DFT (PBE) run on WSnO₅ (space group Pm, No. 6), at 16 GPa finished: cell volume per atom = 12.3 Å3/atom